Calculated properties

Calculations on Cs<sub>3</sub>Ag<sub>2</sub>H<sub>4</sub>Br<sub>4</sub>F<sub>5</sub> (P-42m) with r2SCAN+rVV10 yield a ρ<sub>calc</sub> of 4.19 g/cc, a formation energy with respect to competing phases of 11 meV per atom and an E<sub>coh</sub> of 3.25 eV/atom.
With r2SCAN+rVV10, we obtain for LiAlTe2 (Pna21) an average volume per atom of 29.8 Å3/atom.